{"compound": "Ca₂RhAuN", "space_group": "No. 123", "method": "DFT-r2SCAN", "compression modulus [GPa]": 88}
{"compound": "C₈H₂₁NO₄S", "space_group": "No. 2", "method": "r2SCAN+rVV10", "DOS effective mass m_d* of the conduction band [m0]": 1.3, "effective density of states in the conduction band at 300 K [per cm³]": 3.9e+19, "splitting between the lowest and second-lowest conduction bands [eV]": 0.55, "hole effective mass m_p* [m0]": 10, "hole DOS mass m_dh [m0]": 8.6, "effective DOS N_v (T = 300 K) [per cm³]": 6.3e+20}
{"compound": "TlSrTeI", "space_group": "No. 160", "method": "r2SCAN+rVV10", "zz component of the Te electric-field-gradient tensor in its principal axis system [×10²¹ V/m²]": 0.94, "EFG asymmetry (Te)": 0.00, "zz component of the I electric-field-gradient tensor in its principal axis system [×10²¹ V/m²]": 0.51, "EFG asymmetry (I)": 0.00, "size of the I NMR quadrupolar coupling C_Q [MHz]": 8.43, "highest pure quadrupole resonance frequency of iodine [MHz]": 2.53}
{"compound": "Rb2Ag(BF4)F2", "space_group": "P1", "method": "r2SCAN shifted to the HSE06 gap", "static refractive index n(0)": 1.45, "high-frequency dielectric constant": 2.11, "index of refraction at 589 nm": 1.46, "static electronic birefringence": 0.003, "refractive-index anisotropy at 589 nm": 0.003, "V_d": 76}